First-principles data

MgTiZnGa (Pmmm, no. 47) by PBEsol -> softest optical mode frequency at q = 0 (negative if unstable) 127.3 cm-1
Mn5Pt (C2/m) by PBEsol (remark: doubtful) -> softest optical mode frequency at q = 0 (negative if unstable) 142.0 cm-1
CoPt3Ni2V3 (Imm2, no. 44) by MACE-MPA-0 (machine-learned potential) -> softest optical mode frequency at q = 0 (negative if unstable) -91.43 cm-1
BaSrTi2O6 (P4mm), +1.6% biaxial strain in the (001) plane, other dimensions held by PBEsol -> softest optical mode frequency at q = 0 (negative if unstable) -183.0 cm-1, mean high-frequency relative permittivity 6.310, polarization-averaged long-wavelength refractive index 2.512, signed birefringence (n_ε − n_ω) -0.075 [experimental value: Ba0.5Sr0.5TiO3 (alloy, Pm-3m): electronic permittivity = 5.48 (298 K, square of refractive index, film deposited at 50% OMR, refractive index squared), refractive index = 1.97 (film, at 800 nm)]
HgZnSe2 (Pmc21) by PET-OMAD-S (machine-learned potential) -> softest optical mode frequency at q = 0 (negative if unstable) 21.21 cm-1
Cd5Se4Te (I4/mmm, no. 139) by MACE-MPA-0 (machine-learned potential) -> softest optical mode frequency at q = 0 (negative if unstable) 24.80 cm-1
Sr2YScAg4Zn4 (C2/m) by PET-OMat-S (machine-learned potential) -> softest optical mode frequency at q = 0 (negative if unstable) 52.72 cm-1
MnAu5Sb (P4/mmm) by MACE-MPA-0 (machine-learned potential) -> softest optical mode frequency at q = 0 (negative if unstable) 42.55 cm-1